First-principles data

Li5Ag in C2/m by anisotropic Eliashberg theory in r2SCAN → superconducting transition temperature from anisotropic Eliashberg theory in r2SCAN, including any correction for spin-orbit coupling 0.5 K
Y$_{2}$MgNi$_{2}$ in P4/mbm, spin-orbit: if heavy by anisotropic Eliashberg theory in r2SCAN → superconducting transition temperature from anisotropic Eliashberg theory in r2SCAN, including any correction for spin-orbit coupling 0.4 K
BaPd$_{5}$ in P6/mmm by anisotropic Eliashberg theory in r2SCAN → superconducting transition temperature from anisotropic Eliashberg theory in r2SCAN, including any correction for spin-orbit coupling 0.2 K
SrCaZn3 in Cmcm, spin-orbit: if heavy by anisotropic Eliashberg theory in r2SCAN → superconducting transition temperature from anisotropic Eliashberg theory in r2SCAN, including any correction for spin-orbit coupling 1.4 K
B1 indium arsenide by anisotropic Eliashberg theory in r2SCAN → superconducting transition temperature from anisotropic Eliashberg theory in r2SCAN, including any correction for spin-orbit coupling 9.2 K
CaCu6In6 in Immm by anisotropic Eliashberg theory in r2SCAN → superconducting transition temperature from anisotropic Eliashberg theory in r2SCAN, including any correction for spin-orbit coupling 0.0 K
CrB-type niobium monoboride in Cmcm by anisotropic Eliashberg theory in r2SCAN → superconducting transition temperature from anisotropic Eliashberg theory in r2SCAN, including any correction for spin-orbit coupling 0.0 K
Zr$_{5}$NbC$_{6}$ in C2/m by anisotropic Eliashberg theory in r2SCAN → superconducting transition temperature from anisotropic Eliashberg theory in r2SCAN, including any correction for spin-orbit coupling 0.3 K